Computed values

c-elemental silicon, carbon–indium defect pair (C_Si–In_Si), charge 0, spin 1/2, about Cs symmetry, nucleus: Si with 4 Si at 2.36 Å, 3.78 Å from the atom with the most spin, mean of 2 alike, the lower in isotropic coupling's size of 2 such by HSE06 hybrid DFT (remark: the cell is far too small for this state; the isotropic part lacks core polarization) => principal ²⁹Si hyperfine value (smallest in size) 0.18 MHz, principal ²⁹Si hyperfine value (middle in size) 0.24 MHz, principal ²⁹Si hyperfine value (largest in size) -6.72 MHz
beta-Si3N4 (space group P63/m), Al on Si's site next to Al on Si's site, charge -1, spin 1/2, about Cs symmetry, nucleus: Si with 4 N at 1.72 to 1.73 Å, 1.73 Å from the atom with the most spin by HSE06 hybrid DFT (remark: the isotropic part lacks core polarization) => principal ²⁹Si hyperfine value (smallest in size) 29.7 MHz, principal ²⁹Si hyperfine value (middle in size) 29.9 MHz, principal ²⁹Si hyperfine value (largest in size) 30.9 MHz
zircon-type hafnium orthosilicate, titanium–vacancy defect pair (Ti_Hf–Va_O), charge -2, spin 1, about Cs symmetry, nucleus: Si with 4 O at 1.58 to 1.65 Å, 3.16 Å from the atom with the most spin by HSE06 hybrid DFT (remark: the isotropic part lacks core polarization) => principal ²⁹Si hyperfine value (smallest in size) -5.21 MHz, principal ²⁹Si hyperfine value (middle in size) -5.66 MHz, principal ²⁹Si hyperfine value (largest in size) -6.88 MHz
α-aluminium oxide, lanthanum–silicon defect pair (La_Al–Si_Al), charge 0, spin 1/2, about C1 symmetry, nucleus: Si with 3 O at 1.69 to 1.72 Å, part of the defect and with the most spin by HSE06 hybrid DFT (remark: this charge is never the stable one; the isotropic part lacks core polarization) => principal ²⁹Si hyperfine value (smallest in size) -2090 MHz, principal ²⁹Si hyperfine value (middle in size) -2093 MHz, principal ²⁹Si hyperfine value (largest in size) -2242 MHz
4H-carborundum (space group #186), beryllium–gallium defect pair (Be_Si–Ga_Si), 4H polytype, charge 0, spin 1/2, on the hexagonal site of Si and the hexagonal site of Si, about C1 symmetry, nucleus: Si with 4 C at 1.85 to 1.91 Å, 1.85 Å from the atom with the most spin by HSE06 hybrid DFT (remark: not fully relaxed; probably depends on the cell's size; the isotropic part lacks core polarization) => principal ²⁹Si hyperfine value (smallest in size) 12.9 MHz, principal ²⁹Si hyperfine value (middle in size) 15.0 MHz, principal ²⁹Si hyperfine value (largest in size) 15.9 MHz
zinc-blende SiGe (space group F-43m), interstitial vanadium (V, which isn't a vacancy), an ordered alloy, charge +2, spin 3/2, about Td symmetry, nucleus: Si with 4 Ge at 2.40 Å, 6.07 Å from the atom with the most spin, mean of 12 alike by HSE06 hybrid DFT (remark: the isotropic part lacks core polarization) => principal ²⁹Si hyperfine value (smallest in size) -0.72 MHz, principal ²⁹Si hyperfine value (middle in size) -0.76 MHz, principal ²⁹Si hyperfine value (largest in size) -1.24 MHz